DFT results

Crystal & Symmetry & Functional & Result \\
\hline
Fr₃UF₇ & #8 & HSE06 hybrid DFT & largest sphere-integrated U moment magnitude 1.67 μ_B \\
Ca₃Ti₈S₁₆ & #12 & HSE06 hybrid DFT & largest sphere-integrated Ti moment magnitude 0.72 μ_B \\
Sr₂Ca₂Co₃FeO₁₂ & #6 & HSE06 hybrid DFT & largest sphere-integrated Fe moment magnitude 3.44 μ_B; largest sphere-integrated Co moment magnitude 2.63 μ_B; largest sphere-integrated O moment magnitude 0.21 μ_B \\
BaNiCo3O8 & R-3m & HSE06 hybrid DFT & largest sphere-integrated Ni moment magnitude 1.60 μ_B; largest sphere-integrated Co moment magnitude 0.93 μ_B; largest sphere-integrated O moment magnitude 0.13 μ_B \\
Ba₂IrO₆ & #186 & HSE06 hybrid DFT & largest sphere-integrated Ir moment magnitude 0.40 μ_B \\
CoFeO(PO₄) & #62 & HSE06 hybrid DFT & largest sphere-integrated Fe moment magnitude 3.94 μ_B; largest sphere-integrated Co moment magnitude 2.62 μ_B \\
NaNiPdO₄ & #74 & HSE06 hybrid DFT & largest sphere-integrated Ni moment magnitude 0.93 μ_B \\
BaYFe2O5 & P4/mmm & HSE06 hybrid DFT & largest sphere-integrated Fe moment magnitude 3.74 μ_B \\
Ni₃Sn(PO₄)₄ & #6 & HSE06 hybrid DFT & largest sphere-integrated Ni moment magnitude 1.70 μ_B; largest sphere-integrated O moment magnitude 0.15 μ_B \\
RbSrCrCl₆ & #163 & HSE06 hybrid DFT & largest sphere-integrated Cr moment magnitude 2.78 μ_B \\
NiSnF₆ & #12 & HSE06 hybrid DFT & largest sphere-integrated Ni moment magnitude 1.77 μ_B \\
Pb₃MnCl₈ & #21 & HSE06 hybrid DFT & largest sphere-integrated Mn moment magnitude 4.51 μ_B \\